Computed values

Cu (space group Fm-3m, cubic), N_i–S_Cu defect pair, 108-site cell, d_pair = 3.97 Å, 1 host neighbor in common, CN(N–Cu) = 6 | r2SCAN meta-GGA | displacement of S off the lattice site: 0.09 Å
diffusion of the Ni self-interstitial along the (111) twin boundary in MnP-type NiSi | DFT (PBEsol) (remark: not checked against measurements; a path might leave an antisite behind) | migration barrier (along [1-10]): 2.10 eV | migration barrier (in the plane, perpendicular to [1-10]): 2.27 eV | migration barrier in the easiest direction minus the bulk's: 0.08 eV | migration barrier in the easiest direction minus the bulk's, plus the segregation energy: -1.13 eV
gaseous W(NtBu)2(OEt)2 | PBE0-D3(BJ) | W-N distance (centre to ligand): 1.748 Å | W-O distance (centre to ligand): 1.887 Å | intrinsic atomic orbital charge on the central W: 1.64 e | Bader charge on the central W: 2.70 e
hexagonal BN, Au_B center | r2SCAN+rVV10 | distance from the Au atom to its nearest neighbour, N (charge -2): 2.16 Å | displacement of the Au atom from the lattice site (charge -2): 1.31 Å